Computed values

According to r²SCAN+rVV10, pivalic acid adsorbed on a-SiO₂ slab with 4.1 surface OH per nm² (1.45 nm² cell) (remark: one patch of a glass that a learned potential made; the slab has a lower form) has a change in the cell's dipole moment on adsorption (positive if its positive end points outward) of -0.07 e Å, a zero-point energy correction to the adsorption energy of 0.08 eV and a harmonic adsorption entropy at 250 °C and 1 bar of -201 J/(mol K).